First-principles data

We ran HSE06 on the complex formed by Zn replacing In and the In vacancy in bixbyite In2O3 in Ia-3 (charge -1, spin 1/2, on the In site with 6 O at a mean 2.18 Å and the In site with 6 O at a mean 2.19 Å, about C1 symmetry, nucleus: In with 5 O at 2.09 to 2.20 Å, 3.36 Å from the atom with the most spin) and found that its C_Q(¹¹⁵In) is 315 MHz, its asymmetry parameter η is 0.27, its integrated spin magnetization in the atom's Voronoi volume is 0.000 electrons, its s-orbital spin population in the atom's PAW sphere is -0.001 electrons and its integrated d spin density inside the atomic PAW sphere is 0.001 electrons.
We ran PBEsol on HSE06 geometries on Mg on Zn's site next to interstitial F in InGaZnO4 in P2/m (Ga and Zn ordered in rows, charge 0, spin 1/2, about C1 symmetry, nucleus: In with 6 O at 2.16 to 2.23 Å, 5.09 Å from the atom with the most spin) (remark: a lower, rearranged state exists) and found that its C_Q(¹¹⁵In) is 188 MHz and its integrated spin magnetization in the atom's Voronoi volume is -0.001 electrons.